Simulation summary

Task: estimate the r2SCAN result for Ge on Si's site next to interstitial Li in alpha-quartz SiO2 (space group P3221) (charge +1) (remark: such values missed their lab check).
Answer: defect-induced change in the 2p binding energy of one silicon atom 3.8 Å from the center of the defect (initial-state model, relative to the perfect crystal) 1.00 eV and defect-induced change in the 2p binding energy of one silicon atom 4.3 Å from the center of the defect (initial-state model, relative to the perfect crystal) 0.62 eV